Cu2HgGeTeS3 in Cm
functional: r2SCAN
one-dimensional rms displacement of Cu atoms at 0 K: 0.054 Å
one-dimensional rms displacement of Hg atoms at 0 K: 0.045 Å
one-dimensional rms displacement of Ge atoms at 0 K: 0.042 Å
one-dimensional rms displacement of Te atoms at 0 K: 0.039 Å
one-dimensional rms displacement of S atoms at 0 K: 0.052 Å

scandium iodate in R-3, rhombohedral
functional: r2SCAN+rVV10
one-dimensional rms displacement of Sc atoms at 0 K: 0.044 Å
one-dimensional rms displacement of I atoms at 0 K: 0.037 Å
one-dimensional rms displacement of O atoms at 0 K: 0.064 Å

distorted infinite-layer CaFeO2
functional: r2SCAN+U
one-dimensional rms displacement of Ca atoms at 0 K: 0.047 Å
one-dimensional rms displacement of Fe atoms at 0 K: 0.042 Å
one-dimensional rms displacement of O atoms at 0 K: 0.058 Å

Cu2Ga2Te3Se in C2
functional: r2SCAN+rVV10
one-dimensional rms displacement of Cu atoms at 0 K: 0.051 Å
one-dimensional rms displacement of Ga atoms at 0 K: 0.045 Å
one-dimensional rms displacement of Te atoms at 0 K: 0.038 Å
one-dimensional rms displacement of Se atoms at 0 K: 0.042 Å

SrNi2V2O8 in R-3, rhombohedral
functional: r2SCAN+U
one-dimensional rms displacement of Sr atoms at 0 K: 0.052 Å
one-dimensional rms displacement of Ni atoms at 0 K: 0.040 Å
one-dimensional rms displacement of V atoms at 0 K: 0.038 Å
one-dimensional rms displacement of O atoms at 0 K: 0.060 Å

InAl2N3 in Cc, monoclinic
functional: r2SCAN
one-dimensional rms displacement of In atoms at 0 K: 0.033 Å
one-dimensional rms displacement of Al atoms at 0 K: 0.042 Å
one-dimensional rms displacement of N atoms at 0 K: 0.049 Å

NASICON-type SrZr4(PO4)6
functional: r2SCAN
one-dimensional rms displacement of Sr atoms at 0 K: 0.057 Å
one-dimensional rms displacement of Zr atoms at 0 K: 0.034 Å
one-dimensional rms displacement of P atoms at 0 K: 0.040 Å
one-dimensional rms displacement of O atoms at 0 K: 0.063 Å

Cu2MnGaS4 in I-42m, tetragonal
functional: r2SCAN
one-dimensional rms displacement of Cu atoms at 0 K: 0.051 Å
one-dimensional rms displacement of Mn atoms at 0 K: 0.049 Å
one-dimensional rms displacement of Ga atoms at 0 K: 0.044 Å
one-dimensional rms displacement of S atoms at 0 K: 0.051 Å

NiInCr4Se8 in F-43m, cubic
functional: r2SCAN
one-dimensional rms displacement of Ni atoms at 0 K: 0.048 Å
one-dimensional rms displacement of In atoms at 0 K: 0.038 Å
one-dimensional rms displacement of Cr atoms at 0 K: 0.043 Å
one-dimensional rms displacement of Se atoms at 0 K: 0.040 Å

magnesium tungsten oxide in P2/c, monoclinic
functional: r2SCAN
one-dimensional rms displacement of Mg atoms at 0 K: 0.050 Å
one-dimensional rms displacement of W atoms at 0 K: 0.028 Å
one-dimensional rms displacement of O atoms at 0 K: 0.056 Å

GaVO4 in Cmcm
functional: r2SCAN
one-dimensional rms displacement of Ga atoms at 0 K: 0.037 Å
one-dimensional rms displacement of V atoms at 0 K: 0.036 Å
one-dimensional rms displacement of O atoms at 0 K: 0.055 Å

Rb2GeS3 in C2/m, monoclinic
functional: r2SCAN+rVV10
one-dimensional rms displacement of Rb atoms at 0 K: 0.057 Å
one-dimensional rms displacement of Ge atoms at 0 K: 0.046 Å
one-dimensional rms displacement of S atoms at 0 K: 0.063 Å

Cr3C in Pnma, orthorhombic
functional: r2SCAN
one-dimensional rms displacement of Cr atoms at 0 K: 0.038 Å
one-dimensional rms displacement of C atoms at 0 K: 0.055 Å

BaPt(BO3)2 in R-3
functional: r2SCAN
one-dimensional rms displacement of Ba atoms at 0 K: 0.038 Å
one-dimensional rms displacement of Pt atoms at 0 K: 0.026 Å
one-dimensional rms displacement of B atoms at 0 K: 0.051 Å
one-dimensional rms displacement of O atoms at 0 K: 0.057 Å

Ca4VF10 in C2/m
functional: r2SCAN+U
one-dimensional rms displacement of Ca atoms at 0 K: 0.046 Å
one-dimensional rms displacement of V atoms at 0 K: 0.044 Å
one-dimensional rms displacement of F atoms at 0 K: 0.061 Å

YB2C2 in P4/mbm, tetragonal
functional: r2SCAN
one-dimensional rms displacement of Y atoms at 0 K: 0.035 Å
one-dimensional rms displacement of B atoms at 0 K: 0.053 Å
one-dimensional rms displacement of C atoms at 0 K: 0.052 Å

ZnFeGaO4 in Imma, orthorhombic
functional: r2SCAN+U
one-dimensional rms displacement of Zn atoms at 0 K: 0.040 Å
one-dimensional rms displacement of Fe atoms at 0 K: 0.039 Å
one-dimensional rms displacement of Ga atoms at 0 K: 0.036 Å
one-dimensional rms displacement of O atoms at 0 K: 0.051 Å

Rb2NaAlAs2 in Ibam
functional: r2SCAN+rVV10
one-dimensional rms displacement of Rb atoms at 0 K: 0.055 Å
one-dimensional rms displacement of Na atoms at 0 K: 0.068 Å
one-dimensional rms displacement of Al atoms at 0 K: 0.054 Å
one-dimensional rms displacement of As atoms at 0 K: 0.046 Å

Sr2MnGe2O7 in P-421m, tetragonal
functional: r2SCAN+U
one-dimensional rms displacement of Sr atoms at 0 K: 0.045 Å
one-dimensional rms displacement of Mn atoms at 0 K: 0.046 Å
one-dimensional rms displacement of Ge atoms at 0 K: 0.038 Å
one-dimensional rms displacement of O atoms at 0 K: 0.065 Å

moganite-type aluminium phosphate
functional: r2SCAN
one-dimensional rms displacement of Al atoms at 0 K: 0.046 Å
one-dimensional rms displacement of P atoms at 0 K: 0.042 Å
one-dimensional rms displacement of O atoms at 0 K: 0.062 Å

MnCrTi(PO4)3 in R3c
functional: r2SCAN+U
one-dimensional rms displacement of Mn atoms at 0 K: 0.049 Å
one-dimensional rms displacement of Cr atoms at 0 K: 0.036 Å
one-dimensional rms displacement of Ti atoms at 0 K: 0.038 Å
one-dimensional rms displacement of P atoms at 0 K: 0.038 Å
one-dimensional rms displacement of O atoms at 0 K: 0.059 Å

holmium orthoferrite (HoFeO3)
functional: r2SCAN+U
one-dimensional rms displacement of Ho atoms at 0 K: 0.031 Å
one-dimensional rms displacement of Fe atoms at 0 K: 0.037 Å
one-dimensional rms displacement of O atoms at 0 K: 0.054 Å

Ta2FePtSn2 in I-42d
functional: r2SCAN
one-dimensional rms displacement of Ta atoms at 0 K: 0.028 Å
one-dimensional rms displacement of Fe atoms at 0 K: 0.036 Å
one-dimensional rms displacement of Pt atoms at 0 K: 0.027 Å
one-dimensional rms displacement of Sn atoms at 0 K: 0.032 Å

CoFeCrO4 in Imma, orthorhombic
functional: r2SCAN+U
one-dimensional rms displacement of Co atoms at 0 K: 0.039 Å
one-dimensional rms displacement of Fe atoms at 0 K: 0.038 Å
one-dimensional rms displacement of Cr atoms at 0 K: 0.036 Å
one-dimensional rms displacement of O atoms at 0 K: 0.052 Å

Mg3RuO6 in R-3, rhombohedral
functional: r2SCAN
one-dimensional rms displacement of Mg atoms at 0 K: 0.053 Å
one-dimensional rms displacement of Ru atoms at 0 K: 0.031 Å
one-dimensional rms displacement of O atoms at 0 K: 0.056 Å

iridium
functional: r2SCAN
one-dimensional rms displacement of Ir atoms at 0 K: 0.025 Å

BaSrMgTeO6 in F-43m, cubic
functional: r2SCAN
one-dimensional rms displacement of Ba atoms at 0 K: 0.033 Å
one-dimensional rms displacement of Sr atoms at 0 K: 0.044 Å
one-dimensional rms displacement of Mg atoms at 0 K: 0.050 Å
one-dimensional rms displacement of Te atoms at 0 K: 0.027 Å
one-dimensional rms displacement of O atoms at 0 K: 0.060 Å

SrTm2O4 in Pnma, orthorhombic
functional: r2SCAN
one-dimensional rms displacement of Sr atoms at 0 K: 0.039 Å
one-dimensional rms displacement of Tm atoms at 0 K: 0.029 Å
one-dimensional rms displacement of O atoms at 0 K: 0.055 Å

CsCl-type MgRh in Pm-3m, cubic
functional: r2SCAN
one-dimensional rms displacement of Mg atoms at 0 K: 0.053 Å
one-dimensional rms displacement of Rh atoms at 0 K: 0.038 Å

Sr3CrN3 in P63/m
functional: r2SCAN
one-dimensional rms displacement of Sr atoms at 0 K: 0.042 Å
one-dimensional rms displacement of Cr atoms at 0 K: 0.040 Å
one-dimensional rms displacement of N atoms at 0 K: 0.062 Å

Pd2CrO6 in P-1, triclinic
functional: r2SCAN+rVV10
one-dimensional rms displacement of Pd atoms at 0 K: 0.031 Å
one-dimensional rms displacement of Cr atoms at 0 K: 0.045 Å
one-dimensional rms displacement of O atoms at 0 K: 0.053 Å

Mg14ZnFeO16 in Pmmm, orthorhombic
functional: r2SCAN+U
one-dimensional rms displacement of Mg atoms at 0 K: 0.047 Å
one-dimensional rms displacement of Zn atoms at 0 K: 0.039 Å
one-dimensional rms displacement of Fe atoms at 0 K: 0.039 Å
one-dimensional rms displacement of O atoms at 0 K: 0.051 Å